DFT results

We ran rev-vdW-DF2 on ZrSnSSe3 (space group Cm, monoclinic) (biaxially strained by +1.6% in the (100) plane) and found that its cell volume per atom is 26.1 Å^3/atom.